With G0W0@r2SCAN, we obtain for Ta3YO9 (P21/m) a minimum direct band gap Eg (G0W0 on r2SCAN) of 5.36 eV and a lowest direct bandgap relative to the fundamental bandgap (one-shot GW from r2SCAN) of 0.14 eV.